DFT results

wurtzite CdS (P63mc), (10-10) surface, 7.1 Å film; DFT-PBEsol; surface energy γ: 0.38 J/m²
CdO (Fm-3m), (001) surface, 7.1 Å film; DFT-r2SCAN; surface energy γ: 0.77 J/m²; vs experiment: CdO (Fm-3m): mean surface energy 0.5 J/m² (rough surface enthalpy from heat of dissolution of powder, heat of solution calorimetry)
BaLaGaO4 (I4mm), (100) surface, 7.9 Å film; CHGNet 0.3.0 (machine-learned potential); surface energy γ: 0.63 J/m²
fluorite-type Al<sub>2</sub>Cu(110) surface, 6.1 Å thick layer; PET-OMAD-S (machine-learned potential); surface energy γ: 1.41 J/m²
TiNbMo<sub>2</sub>(010) surface (Imm2), 8.9 Å thick layer; DFT-r2SCAN; surface energy γ: 2.55 J/m²
LiFeAs(100) surface (P4/nmm), 5.6 Å thick layer; DFT-PBE (remark: doubtful); surface energy γ: 1.39 J/m²
ordered Mg<sub>0.75</sub>Zn<sub>0.25</sub>O(100) surface (I4/mmm), 4.3 Å thick layer; DFT-PBE; surface energy γ: 0.81 J/m²
V<sub>3</sub>GeN(110) surface (Cmcm), 8.6 Å thick layer; DFT-PBEsol; surface energy γ: 2.56 J/m²